{"compound": "Ba2Pb2As2O", "space_group": "I4/mmm, #139", "system": "lattice fixed to that of Ba2Ca2As2O", "method": "DFT-PBEsol", "frequency of the lowest Γ-point optical mode (negative values denote imaginary frequencies) [cm⁻¹]": -88.60}
{"compound": "Pb2Fe2OS2F2", "space_group": "I4/mmm, #139", "system": "lattice fixed to that of Ba2Fe2OS2F2", "method": "DFT (r2SCAN)", "mean NN distance [angstrom]": 2.420, "avg. NN distance at the Pb site (4 neighbors) [angstrom]": 2.573}
{"compound": "VOCl", "space_group": "C2/m, #12", "lab value": "VOCl (Pmmn): density 3.45 g/cm³ (X-ray density)", "method": "rVV10", "density ρ [g/cc]": 3.460, "mean NN distance [angstrom]": 2.109, "lattice parameter a [angstrom]": 11.23, "lattice constant b [angstrom]": 3.277, "cell parameter along the c axis [angstrom]": 5.748, "β angle of the conventional unit cell [°]": 111.7}
{"compound": "Nb4S7Se", "space_group": "Cm, #8", "method": "r²SCAN+D3(BJ)", "frequency of the lowest Γ-point optical mode (negative values denote imaginary frequencies) [cm⁻¹]": 21.49}
{"compound": "Sc2OSeF2", "space_group": "R-3m, #166", "method": "r²SCAN+rVV10", "V/N [Å³ per atom]": 13.1}
{"compound": "Ta3NbNi2", "space_group": "Fmm2, #42", "method": "MACE-MPA-0 (machine-learned potential)", "Hill shear modulus [GPa]": 58.06, "VRH Young's modulus [GPa]": 160.4, "ω_max(Γ) of the simulation cell [cm⁻¹]": 246.2, "enthalpy of mixing ΔH_mix from the I4/mcm end members Ta2Ni and Nb2Ni [meV/atom]": -2.348, "Poisson's ratio νH in the Hill approximation": 0.381, "polycrystalline longitudinal sound velocity [km s⁻¹]": 4.793}
{"compound": "CaYAuAg", "space_group": "F-43m, #216", "method": "OFR2", "ΔEf [eV per atom]": -0.55}
{"compound": "Na2LiTaS4", "space_group": "P-42m", "system": "-2% uniaxial strain along [100]", "method": "PET-OMat-S+D3(BJ) (machine-learned potential)", "total energy per atom referenced to zero strain [meV/atom]": 1.167, "uniaxial stress (tension positive) [GPa]": -0.567}
{"compound": "NbMo3", "space_group": "Immm", "method": "hybrid DFT (HSE06)", "V/N [Å³ per atom]": 15.9}
{"compound": "SnSiO4", "space_group": "Cmmm, #65", "system": "(001) in-plane biaxial strain of -4.5%", "method": "DFT-PBEsol", "V/N [Å³ per atom]": 9.4}
{"compound": "Nd2AuZnSi2", "space_group": "P-6m2", "system": "at 2 GPa", "method": "HSE03", "remark": "doubtful: the run may have ended in a false, metastable or unconverged electronic or spin state", "largest single-site spin moment (m_max) [μ_B]": 3.524}
{"compound": "EuGe2", "space_group": "I4/mmm", "lab value": "EuGe2 (hexagonal, EuGe2 type, P-3m1): density 6.67 g/cm³ (pycnometry)", "method": "DFT-PBEsol", "density ρ [g/cc]": 6.864, "mean NN distance [angstrom]": 2.549, "lattice parameter a [angstrom]": 4.202, "cell parameter along the c axis [angstrom]": 8.144, "average Ge-site bond length (first coordination sphere) [angstrom]": 2.383}